Calculated properties

* Na2Se5 (space group C2/m), +1.5% shear strain between [001] and [010]: evGW0@r2SCAN calculated minimum direct energy gap 1.852 eV, optical transition energy (median) 3.705 eV
* Sr$_4$P$_2$ClI (space group R$\bar{3}$m): M06-HF calculated minimum direct energy gap 5.794 eV
* Ge$_2$SiN$_4$ (space group I$\bar{4}$2d), uniaxial ε_[001] = +2%, ε$_⊥$ = 0: GW (G0W0@r2SCAN) calculated minimum direct energy gap 4.460 eV, optical transition energy (median) 10.72 eV
* CsPbBr$_3$ (space group P4/mbm): DD-RSH-CAM calculated minimum direct energy gap 3.212 eV